Simulation summary

Task: estimate the rev-vdW-DF2//r2SCAN+rVV10 result for H2O on NH2-functionalized α-cristobalite SiO2(101) (4.9 NH2 per nm²) (not dissociated, surface concentration 0.61E14 cm-2) (remark: not checked against measurements; the surface is metastable, as it has a lower form).
Answer: Ead (negative values indicate attraction to the surface) -0.50 eV

Task: estimate the PBEsol ΔSCF on HSE06 geometries result for an O atom (bonded to 2 Si at 1.61 to 1.63 Å with an angle of 166°; 1.6 Å from the defect's centre; 0.4 Å into the amorphous SiO2 from the interface) at a Si dangling bond (backed by two Si and one O) (charge 0; spin moment 1 μB; 0.8 Å into the Si0.75Ge0.25 from the interface) in a stack of SiO2/strained-Si0.75Ge0.25(001) (in-plane lattice constant of Si) (remark: atoms' shifts narrowly missed their lab check; one small model of the interface; the alloy is an ordered stand-in).
Answer: initial-state term of the O 1s XPS chemical shift, measured from the mean peak position within the amorphous SiO2 layer of the model without the defect 0.11 eV and final-state term in ΔEB(O 1s), taking the interior mean of the defect-free amorphous SiO2 as zero -1.16 eV

Q: What does GGA-PBEsol give for tetragonal (P42/nmc) Hf0.5Zr0.5O2 with Y on 6.25% of the cation sites, compensating vacancies on 1.56% of the O sites and uncompensated vacancies on 1.56% of the O sites (stress-free, one quasi-random Hf15Zr15Y2O62 cell) (remark: the same calculation in r2SCAN+rVV10 missed its lab check)?
A: The energy relative to the polar orthorhombic Pca2_1 phase is 12.4 meV per formula unit.

Q: What does optB88-vdW//rev-vdW-DF2 give for the surface step MoCl5* + B* → MoCl4* + BCl* on an Mo(110) slab carrying 23.2 preadsorbed B atoms per nm² (surface cell area 1.12 nm²) (remark: the same calculation in rev-vdW-DF2 missed its lab check on clean surfaces' barriers; an adsorbed state may be short-lived; the barrier may be too low, as DFT didn't follow the whole path; DFT didn't follow the whole path)?
A: The reverse activation barrier from the separately adsorbed products is 3.20 eV.

Q: What does DD-RSH-CAM give for interstitial Mg in monoclinic As2Te3 (remark: a further charge may be stable; a lower state may be missing; the guest may have taken a host atom's site; this method missed its lab check)?
A: The lowest thermodynamically stable charge state is 0.00 e.

Task: estimate the LAK on r2SCAN geometries result for hexagonal GaN (P63mc) with Te substituting for 2.78% of the N atoms (1.2×10²¹ cm⁻³) (neutral dopants in a periodic supercell, undoped r2SCAN lattice parameters, without SOC) (remark: not checked against measurements).
Answer: Fermi level position above the conduction band edge of the undoped host in the rigid-band approximation (RBA) at the same electron count 1.299 eV and density of states at the Fermi energy for a rigid-band model of the pristine host with equal electron density 2e+21 per eV per cm³

Task: estimate the HSE06-D3(BJ)//r2SCAN+rVV10 result for the reaction CH3Cl(g) → CH3* + Cl* (dissociative adsorption) at two neighbouring top atoms (bare C and bare C) on otherwise hydrogen-covered 4H-SiC(000-1) (0.98 nm² surface cell) (remark: r2SCAN+rVV10 missed its lab check on barriers; a higher saddle may lie on the way; a spin crossing wasn't calculated).
Answer: Ea from the adsorbed state 1.19 eV, ETS relative to separated reactants 0.84 eV, reverse activation energy 4.59 eV and overall activation energy, largest rise from any state to a later one 1.19 eV

Q: What does CCSD(T)//PBE0-D3(BJ) give for the gas-phase reaction ReF6 + H2O → ReF5(OH) + HF (remark: not checked against measurements; spin-orbit coupling is treated only roughly; the barrier from the reactants' complex may be much higher)?
A: The single-step enthalpy barrier at 298 K from separated reactants is 68.5 kJ/mol.